Simulation summary

crystal  space group  case  method  remark  result
AlAsGa2P2  P1, triclinic  neutral vacancy on the P sublattice (site 4 of 4), pure-element reservoirs, 24-atom supercell  PBEsol  -  formation energy 3.13 eV
Ag4AuBa5  P4/mmm, tetragonal  -  r2SCAN  -  ΔH_f -0.34 eV per atom
FHNiO  R3m, rhombohedral  neutral vacancy on the O sublattice, pure-element reservoirs, 28-atom supercell  HSE06  doubtful: it includes the strain energy of another functional's geometry  formation energy 3.94 eV
LaPt2SiZn(100)  P4/nmm, tetragonal  film 6.3 angstroms in thickness  PET-MAD-S 1.6 (machine-learned potential)  -  surface energy 1.29 J m-2